First-principles data

Task: estimate the PBEsol ΔSCF on r²SCAN+rVV10 geometries result for a surface Rh atom (bonded to H and 9 Rh, and to Si of the adsorbate; 0.1 Å above the adsorbate-free surface's top heavy atom; one of 3 alike) beside reacted SiH4 (split into SiH (on Rh) and 3 × H (on Rh)) on Rh(111) (clean surface) (coverage 1.01 per nm²) (remark: its lab check passed, but had no case like this; other products may be lower).
Answer: Rh 3d5/2 core-level binding energy relative to E_F (calibrated against one experimental peak) 307.00 eV and ΔBE(Rh 3d5/2) vs. the substrate peak -0.21 eV